DFT results

DD-r2SCANH run on monoclinic CdK2Br2Cl2 [C2/m], (001) biaxial strain, ε = -0.75% finished: calculated electronic band gap = 6.40 eV
r²SCAN run on monoclinic AuAg2TeSe3Br [Cm] finished: calculated electronic band gap = 0.55 eV